Calculations on an As-on-S substitution (As$_{S}$) (next to 3 Cd and 1 Mg) in Cd$_3$HgMg$_2$S$_6$ [#8] (1/18 substitution) with BEEF-vdW yield a net magnetic moment of the simulation cell (spin only) of 0.999 μ_B and a largest atomic spin magnetic moment of 0.243 μ_B.
With WC, we obtain for a neutral Y vacancy (V$_{Y}$) (next to 3 Sb and 3 Te) in AsSb$_2$Te$_3$Y$_6$ [#2] (supercell size: 36 atoms, reference: pure elements) (remark: doubtful: it includes the strain energy of another functional's geometry) a formation energy of 2.25 eV.
With r2SCAN meta-GGA, we obtain for a neutral Fe vacancy (V$_{Fe}$) (site 1 of 2) in Ba$_2$Fe$_3$LaO$_9$ [#164] (supercell size: 45 atoms) a mean outward displacement of first-shell atoms from the defect site of 0.240 Å and a displacement d$_{max}$ of the most displaced host atom of 0.242 Å.
With BEEF-vdW, we obtain for a Cl-on-N substitution (Cl$_{N}$) in In$_3$N$_2$Y$_9$ [#164] (1/4 substitution) an average DOS within approximately ±0.4 eV of the Fermi level of 0.752 states/eV per atom.
With r2SCAN meta-GGA, we obtain for the (010) face of AgBaBiSe$_3$ [#11] (4.3-Å-thick slab) a γ$_{surf}$ of 0.42 J m⁻².
Calculations on neutral Ti on the Co site (Ti$_{Co}$) in CoCrTi$_2$ [#123] (supercell size: 32 atoms, reference: pure elements) with r2SCAN+rVV10 yield a formation energy of 1.31 eV.
Calculations on a neutral O interstitial in Cs4SrSn3Se9 [R3] (34-atom cell) with WC yield a theoretical largest energy gap near the Fermi level of 1.482 eV and a theoretical occupied-unoccupied gap of 1.482 eV.
Calculations on Ba$_2$Ir$_3$O$_8$ [#12] with OFR2 (remark: doubtful: the average over energy may be far from the value at the Fermi level itself, and can even change the other way) yield an average DOS within approximately ±0.4 eV of the Fermi level of 0.470 states/eV per atom.
Calculations on As substituting for B in w-BN [P63mc] (1 in 36) with DFT-LDA (remark: doubtful: it includes the strain energy of another functional's geometry) yield a substitution energy of 12.21 eV.
Calculations on Se substituting for As in Cu3AsS4 [P-43m] (1 in 4) with HSE06 hybrid DFT yield an average DOS within approximately ±0.4 eV of the Fermi level of 0.172 states/eV per atom.
With DFT (PBEsol), we obtain for neutral Al on the Zn site (Al$_{Zn}$) (site 1 of 2) in AlZn$_3$Zr$_4$ [#123] (supercell size: 32 atoms) an average DOS within approximately ±0.4 eV of the Fermi level of 0.720 states/eV per atom.
Calculations on a neutral Pd vacancy (V$_{Pd}$) in InPd$_2$Sr [#166] (supercell size: 32 atoms, reference: pure elements) with BEEF-vdW (remark: doubtful: it includes the strain energy of another functional's geometry) yield a formation energy of 0.86 eV.
Calculations on C$_3$SiTa$_3$Ti [#8] with DFT (PBEsol) yield a min. optical phonon freq. at Γ (imag. as negative) of 101.5 cm^-1.
Calculations on W substituting for Al (4-fold site) in rhombohedral Al4C3 [R-3m] (1 in 28) with DFT (PBEsol) yield a substitution energy of 3.63 eV.
With r2SCAN meta-GGA, we obtain for a Ge-on-B substitution (Ge$_{B}$) (site 1 of 2) in YAB (Al$_3$B$_4$O$_{12}$Y) [#155] (1/8 substitution) (remark: doubtful: differences from other cells or methods may come from unequal k-meshes, smearings or other settings) a largest atomic spin magnetic moment of 0.138 μ_B.
With DFT (PBEsol), we obtain for a Hf-on-Ni substitution (Hf$_{Ni}$) in spinel GeNi$_2$O$_4$ (1/8 substitution) a net magnetic moment of the simulation cell (spin only) of 12.04 μ_B and a largest atomic spin magnetic moment of 1.519 μ_B.